Calculated properties

amorphous SiO2 with 4.1×10¹⁴ OH/cm², reaction WF6 → WF5* + F* at a full inhibitor layer of acetic acid (bound by AcOH + OH* → C2H3O2* + H2O; 3.4 per nm²), less one molecule per cell,, supercell area 1.45 nm², p_gas = 10 Pa / transition-state theory on ωB97M-V//r2SCAN+rVV10 (remark: not checked against measurements; one patch of a glass that a learned potential made; the slab has a lower form; with estimated vibrations) / log10 of the rate constant from the adsorbed state in s⁻¹ at 400 °C 1.7